formula & symmetry & theory & imaginary part of the interband dielectric function at 3 eV & imaginary part of the interband dielectric function at 5 eV \\
\hline
ScRh$_2$In & P4/mmm, no. 123 & DFT-r2SCAN & 11 & 11 \\
Cu$_3$TiTe$_4$ & P-43m, no. 215 & r2SCAN+rVV10 & 8.9 & 8.6 \\
CaIr$_4$Ge$_6$ & I-42m, no. 121 & DFT-r2SCAN & 16 & 10 \\
YSc$_2$Pd$_9$ & P4/mmm, no. 123 & DFT-r2SCAN & 15 & 8.3 \\